## amorphous-phase InGaZnO4, O atom (bonded to 2 In and 2 Ga; 2.55 Å from the defect) at an O vacancy holding two H (charge 0; as two H on metals; the missing O was bonded to 3 In and 1 Zn; nearest metals In at 1.8 Å, Zn at 2.0 Å, In at 2.2 Å, In at 2.6 Å and Ga at 3.5 Å)
HSE06 on r2SCAN geometries results
remark: such values missed their lab check; a learned potential made the glass; includes a lasting rearrangement of the glass
quadrupole coupling C_Q of ¹⁷O: -1.06 MHz

## In-Ga-Zn oxide (amorphous, 2:1:1 metal atomic ratio), O atom (bonded to 1 In and 2 Ga; 2.80 Å from the defect) at an O vacancy holding one H (charge -1; as H on metal; the missing O was bonded to 1 Ga and 2 Zn; nearest metals Zn at 1.6 Å, Ga at 1.6 Å, Zn at 2.2 Å, Zn at 2.6 Å and In at 3.3 Å)
HSE06 on r2SCAN geometries results
remark: such values missed their lab check; a learned potential made the glass; the structure isn't a minimum in HSE06; it may ionize in a larger cell; metals trap two of the electrons, and in HSE06 such forms are almost never as stable as charge +1
quadrupole coupling C_Q of ¹⁷O: 5.53 MHz

## In-Ga-Zn oxide (amorphous, 3:1:2 metal atomic ratio), O atom (bonded to 2 In, 1 Ga and 1 Zn; to 1 In, 1 Ga and 1 Zn without the defect; 2.64 Å from the defect) at interstitial H (charge -1; as H on metal; nearest metals Zn at 1.7 Å, In at 1.9 Å, Ga at 2.4 Å, Zn at 3.2 Å and In at 3.3 Å)
LAK on r2SCAN geometries results
remark: such values missed their lab check; a learned potential made the glass; usually not the lowest form at this charge
quadrupole coupling C_Q of ¹⁷O: 2.25 MHz

## In-Ga-Zn oxide (amorphous, 1:1:4 metal atomic ratio), O atom (bonded to 1 In and 3 Zn at 1.99 to 2.37 Å), defect-free, quenched sample 4
HSE06 on r2SCAN geometries results
remark: such values missed their lab check; a learned potential made the glass
quadrupole coupling C_Q of ¹⁷O: -2.95 MHz

## amorphous In-Ga-Zn oxide (In:Ga:Zn = 5:1:6), O atom (bonded to 2 In and 2 Zn; 3.06 Å from the defect) at an O vacancy (charge 0; the missing O was bonded to 1 In, 1 Ga and 1 Zn; nearest metals Zn at 1.5 Å, Ga at 1.7 Å, In at 2.7 Å, Zn at 3.2 Å and Zn at 3.4 Å)
LAK on r2SCAN geometries results
remark: such values missed their lab check; a learned potential made the glass; it may ionize in a larger cell
quadrupole coupling C_Q of ¹⁷O: 2.40 MHz

## In-Ga-Zn oxide (amorphous, 2:2:1 metal atomic ratio), O atom (bonded to 3 Zn at 1.85 to 1.93 Å), defect-free, quenched sample 3
DFT (r2SCAN) results
remark: such values missed their lab check; a learned potential made the glass
quadrupole coupling C_Q of ¹⁷O: -4.68 MHz
field-gradient asymmetry η: 0.89

## In-Ga-Zn oxide (amorphous, 1:3:2 metal atomic ratio), O atom (bonded to 4 Zn at 1.93 to 2.00 Å), defect-free, quenched sample 7
r2SCAN with semicore states results
remark: such values missed their lab check; a learned potential made the glass
quadrupole coupling C_Q of ¹⁷O: -1.81 MHz